{"compound": "TiO2", "space_group": "P3_221", "method": "PET-OMAD-S (machine-learned potential)", "minimum optical phonon frequency ω_min at the Γ point (imaginary modes negative) [1/cm]": 31.85}
{"compound": "rutile RuO2", "system": "-0.5% uniaxial strain along [001]", "method": "DFT (PBEsol)", "minimum optical phonon frequency ω_min at the Γ point (imaginary modes negative) [1/cm]": 177.5}
{"compound": "Bi2SeTe2", "system": "two-dimensional (2D) nanosheet", "method": "DFT (PBEsol)", "minimum optical phonon frequency ω_min at the Γ point (imaginary modes negative) [1/cm]": 37.76}
{"compound": "SnSi2C3", "space_group": "Cm", "method": "PET-OMat-S (machine-learned potential)", "minimum optical phonon frequency ω_min at the Γ point (imaginary modes negative) [1/cm]": 110.9}
{"compound": "AlGaAs2", "space_group": "P-4m2", "system": "on the lattice of AlGaP2", "method": "DFT (LDA)", "minimum optical phonon frequency ω_min at the Γ point (imaginary modes negative) [1/cm]": 56.31}
{"compound": "kappa-Fe3AlC", "space_group": "Pm-3m", "method": "DFT (PBE)", "remark": "doubtful", "minimum optical phonon frequency ω_min at the Γ point (imaginary modes negative) [1/cm]": 166.7}
{"compound": "4H-SiC", "space_group": "P6_3mc", "system": "+1.6% uniaxial strain along [1-100]", "method": "MACE-MPA-0 (machine-learned potential)", "minimum optical phonon frequency ω_min at the Γ point (imaginary modes negative) [1/cm]": 185.9}
{"compound": "SiGe", "space_group": "P-6m2", "method": "DFT (LDA)", "minimum optical phonon frequency ω_min at the Γ point (imaginary modes negative) [1/cm]": 67.32}
{"compound": "HfCo2", "space_group": "Fd-3m", "method": "DFT (r2SCAN)", "remark": "doubtful", "minimum optical phonon frequency ω_min at the Γ point (imaginary modes negative) [1/cm]": 115.7}
{"compound": "GeSi5", "space_group": "Imm2", "method": "CHGNet 0.3.0 (machine-learned potential)", "minimum optical phonon frequency ω_min at the Γ point (imaginary modes negative) [1/cm]": 100.8}
{"compound": "Cu2AuIn", "space_group": "F-43m", "system": "at 16 GPa", "method": "SevenNet-l3i5 (machine-learned potential)", "minimum optical phonon frequency ω_min at the Γ point (imaginary modes negative) [1/cm]": 109.2}
{"compound": "AuInAl", "space_group": "F-43m", "method": "DFT (PBE)", "minimum optical phonon frequency ω_min at the Γ point (imaginary modes negative) [1/cm]": 139.3}
{"compound": "Mg2GaAl3O8", "space_group": "Cm", "method": "MACE-MPA-0+D3(BJ) (machine-learned potential)", "minimum optical phonon frequency ω_min at the Γ point (imaginary modes negative) [1/cm]": 132.6}
{"compound": "ScInAl2N4", "space_group": "Pm", "method": "PET-OMat-S (machine-learned potential)", "minimum optical phonon frequency ω_min at the Γ point (imaginary modes negative) [1/cm]": 117.0}
{"compound": "WC-type NbN", "space_group": "P-6m2", "system": "+1% biaxial strain in the (0001) plane", "method": "DFT (LDA)", "minimum optical phonon frequency ω_min at the Γ point (imaginary modes negative) [1/cm]": 522.3}
{"compound": "HfSeTe", "space_group": "P2/m", "system": "+2.4% uniaxial strain along [100]", "method": "MACE-MPA-0+D3(BJ) (machine-learned potential)", "minimum optical phonon frequency ω_min at the Γ point (imaginary modes negative) [1/cm]": 52.11}